Crystal & System & Theory & Remark & Ru 3d5/2 core-electron binding energy (CEBE) from E$_F$ on a scale anchored to one measured line [eV] & Ru 3d5/2 core-level shift with respect to the substrate line [eV] \\
\hline
clean (0001) surface of ruthenium & surface Ru atom (bonded to 9 Ru, and to Cl of the adsorbate; level with the adsorbate-free surface's top heavy atom; one of 4 alike) beside intact adsorbed HfCp2Cl2, surface concentration Γ = 0.99 nm⁻² & PBEsol ΔSCF on r2SCAN+rVV10 geometries & its lab check passed, but had no case like this; at best metastable, as a reacted form is lower & 279.75 & -0.25 \\